Formula  Symmetry  System  Theory  Density of electronic states g(E) within roughly 0.4 eV on either side of the Fermi level [states/eV per atom]
Al2Ni  P-3m1  neutral H interstitial, 27-atom cell  RPBE  0.407